Calculated properties

With harmonic transition-state theory on optB88-vdW//rev-vdW-DF2, we obtain for the reaction cyclo[C(CH2CH3)CH2CH2CHCH]* → EtCpH* + H* on Co(0001) (EtCpH: 1-ethylcyclopentadiene) (remark: the same calculation in rev-vdW-DF2 missed its lab check on barriers) a log10 of the forward rate constant in s⁻¹ (200 °C) of 10.2, a log10 of the forward rate constant in s⁻¹ (300 °C) of 10.7, a log10 of the forward rate constant in s⁻¹ (400 °C) of 11.1 and a log10 of the backward rate constant in s⁻¹ (300 °C, per site at unit coverages) of 7.4.
Calculations on the gas-phase reaction PH3 → PH2 + H with rev-vdW-DF2//PBE0-D3(BJ) yield a reaction enthalpy at 298 K of 344.7 kJ/mol.
Calculations on an O atom (of a hydroxyl; neighbours Zn at 1.94 Å (which has 4 O), In at 2.13 Å (6 O), In at 2.31 Å (5 O); H at 1.046 Å; 1.05 Å from the defect) at interstitial H (charge +1; as a hydroxyl; nearest metals Zn at 2.3 Å, Zn at 2.4 Å, In at 2.6 Å, In at 2.6 Å and In at 2.8 Å) in amorphous In-Ga-Zn oxide (In:Ga:Zn = 3:1:2) with LAK ΔSCF on r2SCAN geometries (remark: a learned potential made the glass; without the cell's charged background, about 0.2 eV higher per unit of positive charge) yield a core-level O 1s binding-energy shift (relative to its element's mean in the defect-free film) of 1.31 eV.
Calculations on the elementary step MoO2(NH2)Cl* → MoO2(NH)Cl* + H* on β-Mo2N(001) (Mo/N termination) with optB88-vdW//rev-vdW-DF2 (remark: this method puts whole depositions too far uphill; the program warned about an electronic state) yield a reaction energy (each species adsorbed separately) of 0.50 eV.
Calculations on iridium (Ir) [Fm-3m] with DFT-r2SCAN yield a bulk modulus (uniform strain with no internal relaxation) of 378 GPa.
With RPBE + a Boltzmann size-effect model, we obtain for Pd5AgP [P4/mmm] (averaged over orientations, single crystal with fully diffuse surfaces) (remark: not checked against measurements; its bulk resistivity comes from a calculation that missed its lab check) a thin-film resistivity at 295 K (5 nm thick) of 24.2 μΩ cm, a thin-film resistivity at 295 K (10 nm thick) of 18.0 μΩ cm, a thin-film resistivity at 295 K (20 nm thick) of 14.6 μΩ cm and a thin-film resistivity at 295 K (50 nm thick) of 12.5 μΩ cm.
Calculations on interstitial hydrogen adjacent to aluminum-site carbon (H_i–C_Al) in sapphire (aluminum(III) oxide) (charge +1, spin 1/2, about C1 symmetry, nucleus: Al with 6 O at 1.76 to 2.17 Å, 3.14 Å from the atom with the most spin) with DD-PBE0 on HSE06 geometries (remark: this charge is never the stable one; the isotropic part lacks core polarization) yield an isotropic ²⁷Al hyperfine coupling a of 12.6 MHz and an axial ²⁷Al hyperfine coupling b (A∥ = a + 2b) of 1.38 MHz.
With RPBE//rev-vdW-DF2, we obtain for the surface step [AlH(Me-amd)]_ads → [AlH]_ads + [Me-amd]_ads on the Cu(111) facet (Me-amd: N,N'-dimethylacetamidinate) (remark: DFT didn't follow the whole path) an activation barrier from the adsorbed reactant of 1.73 eV.
Calculations on an In atom (neighbours O at 2.04, 2.07, 2.07 and 2.13 Å; nearest metal Ga at 3.23 Å; 4.82 Å from the defect) at an O vacancy holding two H (charge +1; as two H on metals; the missing O was bonded to 1 In and 2 Ga; nearest metals Ga at 1.8 Å, In at 2.4 Å, In at 3.1 Å, Ga at 3.3 Å and Ga at 3.4 Å) in amorphous In-Ga oxide (In:Ga = 1:2) with LAK on r2SCAN geometries (remark: a learned potential made the glass; this form is never the stable one in HSE06) yield a net s spin on the atom (in its PAW sphere) of 0.001 electrons, a net p spin on the atom (in its PAW sphere) of 0.001 electrons and a net d spin on the atom (in its PAW sphere) of 0.000 electrons.
Calculations on hafnium-site niobium (Nb_Hf) in 1T-hafnium(IV) sulfide [P-3m1] with DFT-HSE06 (remark: this method missed its lab check on levels) yield a zero phonon line (hole capture at charge 0) of 0.99 eV, a relaxation energy (hole capture at charge 0) of 0.34 eV, a mean phonon energy (hole capture at charge 0) of 36 meV, a lower bound on the Huang Rhys factor (hole capture at charge 0) of 9.4, a classical barrier to nonradiative capture (hole capture at charge 0) of 0.32 eV and an emission peak if radiative (hole capture at charge 0) of 0.66 eV.
With DFT-r2SCAN, we obtain for a Zn atom (neighbours O at 1.92, 1.97 and 1.98 Å; H at 1.65 and 1.75 Å; nearest metal Zn at 2.95 Å; 1.65 Å from the defect) at an O vacancy holding two H (charge +1; as two H on metals; the missing O was bonded to 3 In and 1 Zn; nearest metals Zn at 1.7 Å, In at 2.3 Å, In at 2.3 Å, In at 2.5 Å and Zn at 3.0 Å) in amorphous InGaZnO4 (remark: a learned potential made the glass; the structure isn't a minimum in HSE06; this form is never the stable one in HSE06) a net s spin on the atom (in its PAW sphere) of -0.014 electrons, a net p spin on the atom (in its PAW sphere) of -0.003 electrons and a net d spin on the atom (in its PAW sphere) of 0.087 electrons.
With transition-state theory on rev-vdW-DF2//r2SCAN+rVV10, we obtain for MoOCl4 adsorbed on amorphous MoO3 with 4.1 OH per nm² (a model of molybdenum's native oxide) (1.46 nm² cell, gas at 10 Pa) (remark: not checked against measurements; one patch of a glass that a learned potential made) a log10 of the equilibrium fractional coverage by the intact molecule, ignoring reactions (250 °C) of -6.5.
Calculations on the reaction O-H* + Ta(NMe2)5 → O-Ta(NMe2)4* + HNMe2 (Ta(NMe2)5 = pentakis(dimethylamido)tantalum) at a full inhibitor layer of acetic acid (bound by AcOH + OH* → C2H3O2* + H2O; 0.7 per nm²) on methylated amorphous SiO2 as a model for SiOCH, with 2.8 Si–CH3 nm⁻² and 1.4 OH nm⁻² (surface cell area 1.45 nm², p = 10 Pa) with transition-state theory on r2SCAN+rVV10 (remark: not checked against measurements; one patch of a glass that a learned potential made; the slab may have a lower form; with estimated vibrations) yield a log10 of the net rate per site in s⁻¹, ignoring competing reactions (150 °C) of -5.8, a log10 of the net rate per site in s⁻¹, ignoring competing reactions (250 °C) of -5.0 and a log10 of the net rate per site in s⁻¹, ignoring competing reactions (350 °C) of -4.5.
Calculations on the reaction [S]* + Mo(CO)6 → [S]Mo(CO)5* + CO at a full inhibitor layer of benzenethiol (bound by PhSH → C6H5* + S* + ½ H2; 2.0 per nm²) on clean W(110) surface (1.48 nm² surface unit cell) with rev-vdW-DF2//r2SCAN+rVV10 (remark: not checked against measurements; from a constrained structure, not a true saddle) yield a transition-state energy (relative to the separated reactants) of -0.24 eV and an activation barrier (from the adsorbed state) of 0.20 eV.
Calculations on gaseous MoCl4(NCMe)2 (name: bis(acetonitrile)tetrachloromolybdenum) with ωB97X-D3(BJ) yield a Mo-Cl distance (center to ligand) of 2.323 Å, a Mo-N distance (center to ligand) of 2.124 Å, a smallest Cl-Mo-Cl angle of 90 degrees, a largest Cl-Mo-Cl angle of 180 degrees, a Cl-Mo-N angle of 90 degrees and a N-Mo-N angle of 180 degrees.
With ωB97X-D3(BJ), we obtain for gaseous GeH3(SH)⁻ (doublet, anion of: (sulfanyl)germane) (remark: the ion is at best metastable) a zero-point energy of 0.772 eV, a lowest harmonic wavenumber of 146 cm-1 and a highest harmonic wavenumber of 2751 cm-1.
With ωB97M-V//PBE0-D3(BJ), we obtain for the gas-phase reaction Rh(EtCp)(cod) + NH3 → Rh(NH2)(cod) + EtCpH (cod: 1,5-cyclooctadiene) (remark: not checked against measurements) a reaction enthalpy at 298 K of 216.2 kJ/mol, a Gibbs energy of reaction at 298 K and 1 bar of 200 kJ/mol, a Gibbs energy of reaction at 500 K and 1 bar of 188 kJ/mol and a Gibbs energy of reaction at 700 K and 1 bar of 175 kJ/mol.
Calculations on the reaction N-H* + Ti(NMe2)4 → N-Ti(NMe2)3* + HNMe2 (first ligand exchange) on NH2/NH-terminated β-Si3N4(0001) (6.0 NH2 nm⁻², 6.0 NH nm⁻²) (surface cell area 1.50 nm²) with ωB97M-V//r2SCAN+rVV10 (remark: not checked against measurements; includes a rearrangement after desorption) yield a desorption energy of the gaseous product of -0.22 eV.
With ωB97M-V/C-PCM//B3LYP-D4, we obtain for HF-induced Si–Si bond scission in the silicon model cluster SiH2(OH)–SiH2OH in the aqueous phase (microsolvated by 3 extra waters, 1 mol/L etchant, associative route) (remark: this method missed its lab check) a Gibbs energy barrier at 25 °C (largest rise from the reactants or any minimum reached first) of 64.0 kJ/mol and a log10 of the Eyring rate per bond in s⁻¹ (25 °C, 1 mol/L of etchant) of 1.6.
With DFT-r2SCAN, we obtain for InP [F-43m] (in shear on (001) along [100], other stresses relaxed) a true shear stress (at 1.4% shear strain) of 0.64 GPa, a true shear stress (at 3.5% shear strain) of 1.60 GPa, a true shear stress (at 7% shear strain) of 3.20 GPa, a true shear stress (at 10.5% shear strain) of 4.77 GPa, a true shear stress (at 14% shear strain) of 6.31 GPa and a true shear stress (at 17.5% shear strain) of 7.78 GPa.
Calculations on interstitial germanium (Ge_i) in elemental silicon (Si) (charge +1, spin 1/2, about C3v symmetry, nucleus: Si with 4 Si at 2.35 to 2.36 Å, 5.76 Å from the atom with the most spin, mean of 3 alike) with DD-PBE0 on HSE06 geometries (remark: this charge is never the stable one; probably depends on the cell's size; the isotropic part lacks core polarization) yield an isotropic ²⁹Si hyperfine coupling a of -28.1 MHz and an axial ²⁹Si hyperfine coupling b (A∥ = a + 2b) of -0.14 MHz.
With r2SCAN on r2SCAN+rVV10 geometries, we obtain for a Cl atom (bonded to Hf of the surface; accepting an H bond from O) of reacted SiMe3Cl (split into C3H9Si (on O) and Cl (on Hf)) on hydroxylated monoclinic HfO2(001), with 7.6 bridging OH per nm² (coverage 0.95 per nm²) (remark: other products may be lower) a Bader charge of Cl (ground state) of -0.73 e, a Bader charge of Cl (with the core hole, counting its charge) of 0.03 e and an adsorbate's gain of Bader electrons with the core hole (which overstates the charge transfer) of 0.20.
With r2SCAN on r2SCAN+rVV10 geometries, we obtain for an unsupported 6-cation-layer (001) slab cleaved from ferroelectric o-Hf0.5Zr0.5O2 (Pca21) (polar axis c, Hf and Zr in alternate planes, with 2 × (O replaced by NH) on each face per 26 Å² cell, faces named by its polarization as cut) (remark: not checked against measurements; the film left that phase as it relaxed, and what it became depends on the search; rough, as the bare film leaves this phase) an energy change from the bare film (per O replaced by NH, taking up NH3 and giving off H2O, negative if favorable) of 0.994 eV.
With CCSD(T)//ωB97X-D3(BJ), we obtain for gaseous AlMe2(NMe2) (name: (dimethylamido)dimethylaluminium) (remark: not checked against measurements; the ion is at best metastable) an adiabatic electron affinity of -0.18 eV and an anion vertical detachment energy of 0.46 eV.
With rev-vdW-DF2, we obtain for Ni(111) with adsorbed BH2OC(CH3)(CHC(CH3)(O)) a shortest bond from adsorbate B to surface Ni of 1.99 Å, a shortest bond from adsorbate H to surface Ni of 1.60 Å, a shortest bond from adsorbate C to surface Ni of 1.99 Å, a shortest bond from adsorbate O to surface Ni of 1.99 Å, a longest B-H bond length within the adsorbate of 1.34 Å and a B-O bond length within the adsorbate of 1.43 Å.
With rev-vdW-DF2, we obtain for SiH3N(CH3)2 on the Mo/Si-terminated (110) surface of tetragonal MoSi2 (remark: this method missed its lab check on binding energies; some starts fell apart, so it may be short-lived) a harmonic free energy of adsorption at 10 Pa (200 °C) of -0.42 eV, a harmonic free energy of adsorption at 10 Pa (300 °C) of -0.14 eV and a harmonic free energy of adsorption at 10 Pa (400 °C) of 0.14 eV.
Calculations on acid hydrolysis of the In–P bond in the InP cluster model InCl2(H2O)-PH2 by aqueous H3O⁺ (hydrolytic pathway, 1 M etchant, 3 added explicit waters) with ωB97M-V/SMD//B3LYP-D4 (remark: this method missed its lab check; the metal has fewer neighbors than in many solids, so may react far more easily than its film; the metal may hold too few waters; ωB97M-V's barriers on metals are below measured ones) yield a gas-phase electronic part of the Gibbs energy barrier at 25 °C of 17.5 kJ/mol, a continuum solvation part of the Gibbs energy barrier at 25 °C of -4.0 kJ/mol, a zero-point part of the Gibbs energy barrier at 25 °C of 2.6 kJ/mol, a thermal enthalpy part of the Gibbs energy barrier at 25 °C of -5.5 kJ/mol and an entropic (-TΔS) part of the Gibbs energy barrier at 25 °C of 68.1 kJ/mol.
With r2SCAN + SOC, we obtain for α-ThSi2-type lanthanum disilicide [I4_1/amd] (geometry optimized at the r²SCAN level) a mean Fermi velocity of 7.23 ×10⁵ m/s.
With r2SCAN + one-dimensional multiphonon theory with HSE06 coupling, we obtain for interstitial hydrogen (H_i) in hafnon (hafnium(IV) silicate) (M_tot = 0 μ_B at q = +1, M_tot = 1 μ_B at q = 0) (remark: one charge is never the lowest (negative U); the carrier changes its orbital on the way; one vibration describes it poorly; from an extrapolated curve; other routes probably dominate; such values missed their lab check badly, and real capture can be far faster) a direct multiphonon capture cross-section at 300 K (electron capture at charge +1) of 2.8e-23 cm².
With binary-encounter-Bethe (BEB) theory on Hartree-Fock orbitals with an ωB97M-V threshold, we obtain for gaseous Ru(EtCp)Me(CO)2 (name: dicarbonyl(ethylcyclopentadienyl)(methyl)ruthenium) (remark: not checked against measurements; Hartree-Fock's electronic state may differ from DFT's) a peak total electron-impact ionization cross section of 28.2 Å² and an electron energy at the peak of the ionization cross section of 80 eV.
Calculations on interstitial cobalt (Co_i) in YAl3N4 [Cm] (atomically ordered alloy) with r2SCAN with HSE06 band edges (remark: a lower state may be missing; less sure for a partly filled d or f shell; an unsure finite-size correction; a charge may not be stable; the host's gap may be too narrow) yield a transition level above valence band (+3/+2) of 1.13 eV and a transition level below conduction band (+3/+2) of 2.58 eV.
Calculations on sulfur at the coincidence-lattice interface of copper (111) with the (0001) face of β-phase Si3N4 (areal solute density 1/0.50 nm⁻², commensurate 9:1 surface cells, θ = 0°, ε(Si3N4) = -0.3%, -0.3%) with DFT-PBEsol (remark: not checked against measurements; an idealized interface, with no sites tried inside the Si3N4) yield a segregation energy from a substitutional site in bulk Cu (negative if bound) (most stable site) of -0.55 eV.